Formula, Symmetry, Theory, Result
Sb2O2(CO3), Cc, r2SCAN+rVV10, net magnetization 0.00 μ_B/atom
Ni1 P3 Si2, Cmc2₁, r2SCAN, ρ_calc 3.36 g/cm³; energy relative to competing phases 29 meV/atom; cohesive energy per atom 4.32 eV/atom; DOS at the Fermi level 0.21 per eV per atom
B2 Os1 W3, Fmm2, r2SCAN, ρ_calc 17.64 g/cm³; energy relative to competing phases 64 meV/atom; cohesive energy per atom 7.61 eV/atom; DOS at the Fermi level 0.62 per eV per atom
Al2 O5 Zn2, P2₁, r2SCAN, ρ_calc 3.97 g/cm³; cohesive energy per atom 5.22 eV/atom